Computed values

[r2SCAN+D3(BJ)] Na2H6PtO6 (P-3): computed band gap = 3.1 eV
[r2SCAN+rVV10] Tl3OCl (C2/m): volume = 25 Å³/atom
[DFT-r2SCAN] Ti2TaMo3 (Cmmm), +2% strain applied along the [100] axis: lowest optical phonon at the zone centre (negative if imaginary) = 120.3 cm⁻¹
[DFT-r2SCAN] W2MoPt (P4/mmm): energy of formation = 0.0 eV/atom
[PET-OMat-S (machine-learned potential)] BaNi3 (R-3m), +1% strain applied along the [0001] axis: lowest optical phonon at the zone centre (negative if imaginary) = 49.62 cm⁻¹
[DFT-PBEsol] SrNiTeO6 (P312), (0001)-plane biaxial strain: +1.2% (remark: doubtful): mean electronic relative permittivity = 5.581, long-wavelength refractive index (mean over directions) = 2.362
[r2SCAN+SOC] CaGe (Cmcm), (001)-plane biaxial strain: +3%: density of states within about 0.2 eV of the Fermi level = 0.383 states/eV per atom, energy relative to the unstrained cell = 14.52 meV/atom, mean in-plane stress, positive in tension = 3.008 GPa
[PET-MAD-S 1.6 (machine-learned potential)] Ba4Se3Te (Pmmm): volume = 38 Å³/atom